Calculated properties

PBEsol run on α-cristobalite SiO2(101) with a single-silanol density of 4.9 nm⁻², band of the O-H stretch of weakly hydrogen-bonded OH bonded to Si (the lower in wavenumber of 2 such; one mode per cell) at the reacting site after the step O-SiMe3* + AlMe3 → O-AlMe2* + SiMe4 (earlier: SiMe3(NMe2) binds at O-H and loses NMe2 as HNMe2), 1.6 nm² per periodic cell (remark: not checked against measurements; the product may have lower forms) finished: I_IR per cell (E ⊥ surface) = 110 km/mol